DFT results

According to DFT-LDA, monoclinic ScOF (P21/c) (+2% biaxial strain in the (001) plane) (remark: doubtful) has an electron band mass of 2.60 m_e. According to GGA-PBEsol, In4PSb3 (R3m) (-2.25% uniaxial strain along [0001], other dimensions held) has a calculated electronic band gap of 0.00 eV. At the HSE06+D3 level, molybdenum disulfide (#187) (+3% biaxial strain in the (0001) plane, other dimensions held) shows a mean nearest-neighbour (NN) spacing of 2.404 Å, a shortest Mo–X distance (X in the first shell) of 2.404 Å and a longest Mo–neighbour distance in the first coordination sphere of 2.405 Å. According to r2SCAN+rVV10, ZrLa2PbO6 (#155) has a heat of formation of -2.90 eV atom⁻¹. At the GGA-PBEsol level, In2Ti6O (#164) (started as C2/m) shows a heat of formation of -0.81 eV atom⁻¹. According to r²SCAN, ordered Zr3Mo0.5W0.5N6 (#8) (+1% uniaxial strain along [010]) has an electron band mass of 0.96 m_e. According to r²SCAN, Bi2ZrNb3P2 (#156) has an elastic modulus C33 of 176.1 GPa, an elastic modulus C44 of 95.36 GPa, a Poisson's ratio from the Hill-averaged bulk and shear moduli of 0.304, a vL (polycrystal) of 4.831 km/s, a transverse elastic wave velocity in the polycrystal of 2.566 km/s and a θD from the mean sound velocity of 313.2 K. At the SOGGA11 level, InAgSnCu (#25) shows a heat of formation of 0.03 eV atom⁻¹. According to GGA-PBEsol, AgMn2Ta3 (#123) (remark: without LO-TO splitting) has a maximum zone-center phonon frequency (no LO-TO splitting) of 294 1/cm. According to GGA-PBEsol, Cd2Pb3S5 (#139) (-1.5% biaxial strain in the (100) plane) has a ΔE vs. the undeformed cell of 3.927 meV/atom and an average in-plane stress (tensile positive) of -1.820 GPa. According to r²SCAN, tetragonal calcium titanate perovskite (+1.5% uniaxial strain along [110], other dimensions held) has a frequency of the lowest Γ-point optical mode (negative values denote imaginary frequencies) of -140.9 1/cm. According to HSE, ordered Zn0.4Cd0.2Hg0.4Se0.4Te0.6 (#1) (P1 order with 54% unlike pairs) has a calculated electronic band gap of 1.02 eV. According to GGA-PBEsol, Al4Rh4Ir4CdLi3 (#215) has a mean atomic volume of 13.2 A^3/atom. At the r²SCAN level, Ir5W (#38) shows a cell parameter a of 4.398 Å, a length of lattice vector b of 2.758 Å, a c-axis lattice parameter of 14.35 Å, a density ρ of 21.84 g cm⁻³ and a mean nearest-neighbour (NN) spacing of 2.709 Å. At the r²SCAN level, B20 RuGe (P213) shows a mean atomic volume of 14.3 A^3/atom. At the GGA-PBEsol level, BaFeO2H (P4/mmm) (spins parallel) shows an average DOS within approximately ±0.4 eV of the Fermi level of 0.425 states/eV per atom, a near-EF spin polarization of -49.64 % and a largest local spin magnetic moment μ_spin of 2.486 Bohr magnetons. At the r2SCAN+D3(BJ) level, InGaAlTe3 (Cm) (+0.8% biaxial strain in the (001) plane) shows a hole effective mass (harmonic mean over directions) of 0.676 m_e, a ΔE vs. the undeformed cell of 0.647 meV/atom and an average in-plane stress (tensile positive) of 0.427 GPa. At the vdW-DF-C09 level, AgLa5S8 (#82) shows a calculated electronic band gap of 1.48 eV. According to r²SCAN, GaMoHf4 (#124) has an average DOS within approximately ±0.4 eV of the Fermi level of 0.892 states/eV per atom. At the GGA-PBEsol level, Ga4P3Bi (#121) shows a mean atomic volume of 22.5 A^3/atom. As measured, BiFeO3 (R3c) has a refractive index of 2.6 (film, at 635 nm, transmission). At the r²SCAN level, bismuth ferrite (#167) shows an absorption edge at α = 10 μm⁻¹ of 1.959 eV, a spectral reflectance at 589 nm of 31.76 %, a n at 589 nm of 3.461, a k (589 nm) of 0.621, a n at 193 nm of 1.822 and a k (193 nm) of 1.946. According to r²SCAN, Pt2Co (#141) (spins ferromagnetic) has a mean atomic volume of 14.1 A^3/atom. According to GGA-PBEsol, PdAu3Sn6 (P3m1) has a cell parameter a of 4.520 Å, a c-axis lattice parameter of 13.08 Å, a density ρ of 10.12 g cm⁻³ and a mean nearest-neighbour (NN) spacing of 2.785 Å. At the MACE-MPA-0 (machine-learned potential) level, NiBa4 (#221) shows a heat of formation of 0.04 eV atom⁻¹. At the DFT-LDA level, Mo2NbS3Se3 (#156) (-0.5% uniaxial strain along [1-100]) shows an average DOS within approximately ±0.2 eV of the Fermi level of 0.309 states/eV per atom. At the rigid-ion Morse (force field) level, ordered Ba1.5Sr0.5GeO4 (#38) shows a K0 of 109 GPa. According to HSE06+D3, SbSeCl (#186) has a mean atomic volume of 28.6 A^3/atom. According to HSE, ordered Sn1.5SiGe0.5N4 (#8) has a calculated electronic band gap of 2.40 eV. According to r²SCAN, Ag2ZnSiS4 (Pc) (at 6 GPa) has a mean atomic volume of 19.3 A^3/atom. According to HSE, Cu2BeGeS4 (#82) has a mean atomic volume of 17.3 A^3/atom. At the WC level, AuRbF6 (#148) (+1% biaxial strain in the (0001) plane) shows a calculated lowest direct bandgap of 2.421 eV. At the BEEF-vdW level, PbSnAs2 (#160) shows a calculated electronic band gap of 0.00 eV.